First-principles data

When the isolated neutral N–Cd diatomic system (most stable electronic state found, E = 0 for the dissociated atoms) is calculated with scalar-relativistic PBE0 (remark: not checked against measurements), the E$_{int}$ at R = 1 Å is 51.06 eV, the E$_{int}$ at R = 1.1 Å is 32.52 eV, the E$_{int}$ at R = 1.2 Å is 20.71 eV, the E$_{int}$ at R = 1.3 Å is 13.08 eV, the E$_{int}$ at R = 1.4 Å is 8.158 eV and the E$_{int}$ at R = 1.5 Å is 5.007 eV.

We ran scalar-relativistic MP2 on an isolated pair of neutral Mo and Cs atoms (lowest electronic state found, relative to the separate atoms) (remark: not checked against measurements) and found that its E$_{int}$ at R = 0.8 Å is 657.2 eV, its E$_{int}$ at R = 0.9 Å is 419.9 eV, its E$_{int}$ at R = 1 Å is 277.5 eV, its E$_{int}$ at R = 1.1 Å is 185.2 eV, its E$_{int}$ at R = 1.2 Å is 124.3 eV and its E$_{int}$ at R = 1.3 Å is 84.28 eV.

We ran scalar-relativistic PBE0 on the isolated neutral O–In diatomic system (most stable electronic state found, E = 0 for the dissociated atoms) (remark: not checked against measurements) and found that its E$_{int}$ at R = 1.1 Å is 36.10 eV, its E$_{int}$ at R = 1.2 Å is 20.55 eV, its E$_{int}$ at R = 1.3 Å is 10.56 eV, its E$_{int}$ at R = 1.4 Å is 4.310 eV, its E$_{int}$ at R = 1.5 Å is 0.538 eV and its E$_{int}$ at R = 1.6 Å is -1.630 eV.

We ran scalar-relativistic Hartree-Fock on the isolated neutral B–Y diatomic system (most stable electronic state found, E = 0 for the dissociated atoms) (remark: not checked against measurements) and found that its E$_{int}$ at R = 1.5 Å is 5.367 eV, its E$_{int}$ at R = 1.6 Å is 3.440 eV, its E$_{int}$ at R = 1.8 Å is 0.467 eV and its E$_{int}$ at R = 2 Å is -1.014 eV.

We ran scalar-relativistic CCSD(T) on the isolated neutral V–Au diatomic system (most stable electronic state found, E = 0 for the dissociated atoms) (remark: not checked against measurements; less sure, as one determinant describes the pair poorly) and found that its E$_{int}$ at R = 1.5 Å is 15.48 eV.

We ran scalar-relativistic Hartree-Fock on the isolated neutral Ne–I diatomic system (most stable electronic state found, E = 0 for the dissociated atoms) (remark: not checked against measurements) and found that its E$_{int}$ at R = 3 Å is 0.096 eV.

We ran scalar-relativistic r²SCAN on the isolated neutral P–S diatomic system (most stable electronic state found, E = 0 for the dissociated atoms) (remark: not checked against measurements) and found that its E$_{int}$ at R = 0.4 Å is 1159.7 eV, its E$_{int}$ at R = 0.45 Å is 841.4 eV, its E$_{int}$ at R = 0.5 Å is 621.6 eV, its E$_{int}$ at R = 0.6 Å is 361.0 eV, its E$_{int}$ at R = 0.7 Å is 225.8 eV and its E$_{int}$ at R = 0.8 Å is 149.2 eV.

When the isolated neutral Fe–Pb diatomic system (most stable electronic state found, E = 0 for the dissociated atoms) is calculated with scalar-relativistic Hartree-Fock (remark: not checked against measurements; lacks spin-orbit coupling, which matters here), the E$_{int}$ at R = 1.6 Å is 18.19 eV, the E$_{int}$ at R = 1.8 Å is 8.310 eV, the E$_{int}$ at R = 2 Å is 3.385 eV, the E$_{int}$ at R = 2.2 Å is 1.081 eV and the E$_{int}$ at R = 2.4 Å is 0.028 eV.

We ran scalar-relativistic Hartree-Fock on the isolated neutral Rh–Hf diatomic system (most stable electronic state found, E = 0 for the dissociated atoms) (remark: not checked against measurements; lacks spin-orbit coupling, which matters here) and found that its E$_{int}$ at R = 1.1 Å is 131.8 eV, its E$_{int}$ at R = 1.2 Å is 79.89 eV, its E$_{int}$ at R = 1.3 Å is 48.23 eV, its E$_{int}$ at R = 1.4 Å is 28.82 eV, its E$_{int}$ at R = 1.5 Å is 16.72 eV and its E$_{int}$ at R = 1.6 Å is 9.419 eV.

We ran scalar-relativistic CCSD(T) on the isolated neutral Mg–Br diatomic system (most stable electronic state found, E = 0 for the dissociated atoms) (remark: not checked against measurements) and found that its E$_{int}$ at R = 2 Å is -1.718 eV and its E$_{int}$ at R = 2.2 Å is -2.533 eV.

When the isolated neutral He–Pt diatomic system (most stable electronic state found, E = 0 for the dissociated atoms) is calculated with scalar-relativistic PBE0 (remark: not checked against measurements), the E$_{int}$ at R = 0.1 Å is 9525.5 eV, the E$_{int}$ at R = 0.125 Å is 6492.1 eV, the E$_{int}$ at R = 0.15 Å is 4620.6 eV, the E$_{int}$ at R = 0.2 Å is 2554.4 eV, the E$_{int}$ at R = 0.25 Å is 1558.1 eV and the E$_{int}$ at R = 0.3 Å is 1022.8 eV.

When an isolated pair of neutral Ca and Sc atoms (lowest electronic state found, relative to the separate atoms) is calculated with scalar-relativistic PBE0 (remark: not checked against measurements), the E$_{int}$ at R = 1.8 Å is 4.431 eV, the E$_{int}$ at R = 2 Å is 2.357 eV, the E$_{int}$ at R = 2.2 Å is 1.359 eV, the E$_{int}$ at R = 2.4 Å is 0.840 eV, the E$_{int}$ at R = 2.6 Å is 0.190 eV and the E$_{int}$ at R = 2.8 Å is -0.082 eV.

When the isolated neutral Fe–In diatomic system (most stable electronic state found, E = 0 for the dissociated atoms) is calculated with scalar-relativistic ωB97M-V (remark: not checked against measurements), the E$_{int}$ at R = 0.3 Å is 8110.5 eV, the E$_{int}$ at R = 0.35 Å is 5463.0 eV, the E$_{int}$ at R = 0.4 Å is 3810.2 eV, the E$_{int}$ at R = 0.45 Å is 2749.8 eV, the E$_{int}$ at R = 0.5 Å is 2013.3 eV and the E$_{int}$ at R = 0.6 Å is 1067.7 eV.

When the isolated neutral F–Ne diatomic system (most stable electronic state found, E = 0 for the dissociated atoms) is calculated with scalar-relativistic CCSD(T) (remark: not checked against measurements), the E$_{int}$ at R = 1.3 Å is 6.112 eV, the E$_{int}$ at R = 1.4 Å is 3.826 eV, the E$_{int}$ at R = 1.5 Å is 2.397 eV, the E$_{int}$ at R = 1.6 Å is 1.500 eV, the E$_{int}$ at R = 1.8 Å is 0.579 eV and the E$_{int}$ at R = 2 Å is 0.214 eV.

When an isolated pair of neutral Cu and Hf atoms (lowest electronic state found, relative to the separate atoms) is calculated with scalar-relativistic Hartree-Fock (remark: not checked against measurements; lacks spin-orbit coupling, which matters here), the E$_{int}$ at R = 1.6 Å is 10.50 eV, the E$_{int}$ at R = 1.8 Å is 5.273 eV, the E$_{int}$ at R = 2 Å is 2.637 eV and the E$_{int}$ at R = 2.2 Å is 1.175 eV.

We ran scalar-relativistic Hartree-Fock on an isolated pair of neutral Li and Sb atoms (lowest electronic state found, relative to the separate atoms) (remark: not checked against measurements) and found that its E$_{int}$ at R = 1.4 Å is 9.961 eV, its E$_{int}$ at R = 1.5 Å is 7.398 eV, its E$_{int}$ at R = 1.6 Å is 5.302 eV, its E$_{int}$ at R = 1.8 Å is 2.575 eV, its E$_{int}$ at R = 2 Å is 0.988 eV and its E$_{int}$ at R = 2.2 Å is -0.022 eV.

We ran scalar-relativistic MP2 on the isolated neutral Mn–Y diatomic system (most stable electronic state found, E = 0 for the dissociated atoms) (remark: not checked against measurements) and found that its E$_{int}$ at R = 0.35 Å is 4429.6 eV, its E$_{int}$ at R = 0.4 Å is 3057.2 eV, its E$_{int}$ at R = 0.45 Å is 2193.8 eV, its E$_{int}$ at R = 0.5 Å is 1607.9 eV, its E$_{int}$ at R = 0.6 Å is 905.4 eV and its E$_{int}$ at R = 0.8 Å is 297.6 eV.

When the isolated neutral Fe–Ge diatomic system (most stable electronic state found, E = 0 for the dissociated atoms) is calculated with scalar-relativistic PBE0 (remark: not checked against measurements), the E$_{int}$ at R = 0.6 Å is 712.5 eV, the E$_{int}$ at R = 0.7 Å is 426.1 eV, the E$_{int}$ at R = 0.8 Å is 259.8 eV, the E$_{int}$ at R = 0.9 Å is 158.5 eV, the E$_{int}$ at R = 1 Å is 97.46 eV and the E$_{int}$ at R = 1.1 Å is 60.18 eV.

We ran scalar-relativistic LDA on the isolated neutral Ga–Mo diatomic system (most stable electronic state found, E = 0 for the dissociated atoms) (remark: not checked against measurements) and found that its E$_{int}$ at R = 0.3 Å is 8256.0 eV, its E$_{int}$ at R = 0.35 Å is 5557.6 eV, its E$_{int}$ at R = 0.4 Å is 3841.6 eV, its E$_{int}$ at R = 0.45 Å is 2748.5 eV, its E$_{int}$ at R = 0.5 Å is 2027.7 eV and its E$_{int}$ at R = 0.6 Å is 1074.5 eV.

We ran scalar-relativistic LDA on the isolated neutral He–Se diatomic system (most stable electronic state found, E = 0 for the dissociated atoms) (remark: not checked against measurements) and found that its E$_{int}$ at R = 1.3 Å is 2.471 eV, its E$_{int}$ at R = 1.4 Å is 1.674 eV, its E$_{int}$ at R = 1.5 Å is 1.249 eV, its E$_{int}$ at R = 1.6 Å is 1.040 eV, its E$_{int}$ at R = 1.8 Å is 0.949 eV and its E$_{int}$ at R = 2 Å is 0.470 eV.

When the isolated neutral Sc–Xe diatomic system (most stable electronic state found, E = 0 for the dissociated atoms) is calculated with scalar-relativistic LDA (remark: not checked against measurements), the E$_{int}$ at R = 0.6 Å is 1063.4 eV, the E$_{int}$ at R = 0.7 Å is 633.9 eV, the E$_{int}$ at R = 0.8 Å is 405.8 eV, the E$_{int}$ at R = 0.9 Å is 273.0 eV, the E$_{int}$ at R = 1 Å is 187.2 eV and the E$_{int}$ at R = 1.1 Å is 127.7 eV.

We ran scalar-relativistic LDA on an isolated pair of neutral O and Kr atoms (lowest electronic state found, relative to the separate atoms) (remark: not checked against measurements) and found that its E$_{int}$ at R = 2.8 Å is -0.186 eV.

We ran scalar-relativistic LDA on the isolated neutral Ti–Ag diatomic system (most stable electronic state found, E = 0 for the dissociated atoms) (remark: not checked against measurements) and found that its E$_{int}$ at R = 1.2 Å is 48.74 eV, its E$_{int}$ at R = 1.3 Å is 30.60 eV, its E$_{int}$ at R = 1.4 Å is 18.89 eV, its E$_{int}$ at R = 1.5 Å is 11.41 eV, its E$_{int}$ at R = 1.6 Å is 6.638 eV and its E$_{int}$ at R = 1.8 Å is 1.433 eV.

When the isolated neutral Be–Ga diatomic system (most stable electronic state found, E = 0 for the dissociated atoms) is calculated with scalar-relativistic LDA (remark: not checked against measurements), the E$_{int}$ at R = 0.35 Å is 706.4 eV, the E$_{int}$ at R = 0.4 Å is 511.9 eV, the E$_{int}$ at R = 0.45 Å is 379.5 eV, the E$_{int}$ at R = 0.5 Å is 283.5 eV, the E$_{int}$ at R = 0.6 Å is 160.3 eV and the E$_{int}$ at R = 0.7 Å is 94.01 eV.